Computed values

ZrSiO4 (I41/amd), vacancy of O next to interstitial H, charge 0, spin 1/2, about Cs symmetry, nucleus: H with 1 Si at 1.47 Å and 1 Zr at 2.36 Å, part of the defect, 2.81 Å from the atom with the most spin / HSE06 hybrid DFT (remark: this charge is never the stable one) / ¹H HFC Axx (principal value of smallest magnitude) -12.1 MHz / ¹H principal hyperfine coupling constant (intermediate in magnitude) 15.7 MHz / ¹H HFC Azz (principal value of largest magnitude) -19.2 MHz